- m-hafnium dioxide, Al–H defect pair (Al_Hf–H_i), μ_tot(q = +1) = 1 μB, μ_tot(q = 0) = 0 μB: DFT (r2SCAN) (remark: the same atoms are lower as another defect; one charge would lose its carrier to a band; the host also self-traps holes; from an extrapolated curve; such barriers missed their lab check, and real ones can be far lower) classical hole capture barrier at charge 0 from the configuration coordinate diagram 0.23 eV, Marcus-theory energy barrier to hole capture, initial charge 0 0.25 eV